DFT results

- reaction SiH3Cl* → SiH3* + Cl* on Si-terminated MnP-type RhSi(011) (axes b < a < c) precovered with 4.4 CH2CHCH2 per nm², 1.58 nm² cell: optB88-vdW//rev-vdW-DF2 (remark: the same calculation in rev-vdW-DF2 missed its lab check on clean surfaces' barriers; an adsorbed state may be short-lived; the layer rearranges into a higher form than its reference, and a lower one may exist; the path may rise further; only an estimate, as no saddle converged) activation barrier relative to the adsorbed reactant 1.44 eV
- the reaction SiH3N(CH3)2* → SiH2N(CH3)2* + H* on Si-terminated TaSi2(10-12) precovered with 7.9 CH3O per nm², 1.53 nm² cell: optB88-vdW//rev-vdW-DF2 (remark: the same calculation in rev-vdW-DF2 missed its lab check on clean surfaces' barriers; the surface itself rearranges; the layer rearranges into a lower form than its reference; an adsorbed state may be short-lived; it may split as it lands; the layer has a lower arrangement that the search missed; counts from the reactant's rearranged layer; the top may be too high, as its layer is in a higher form than the reactant's; the search may have missed a lower arrangement of the layer; may include a further rebuilding of the surface) activation barrier relative to the adsorbed reactant 1.46 eV
- transfer of one hydrogen atom from CH3OH* to the surface, leaving CH3O*, on Ru(0001) initially covered with 1.9 Cp rings/nm², 1.59 nm² cell: rev-vdW-DF2 (remark: this method missed its lab check on clean surfaces' barriers) activation barrier relative to the adsorbed reactant 0.49 eV, reverse reaction barrier with respect to separately adsorbed products 1.18 eV
- Al(CH3CH(CH2)CH3)F2_ads → AlF2_ads + CH3CH(CH2)CH3_ads on Al-terminated D023-ZrAl3(110): RPBE//rev-vdW-DF2 activation barrier relative to the adsorbed reactant 0.56 eV, transition-state energy referenced to the vapor-phase reactant -0.70 eV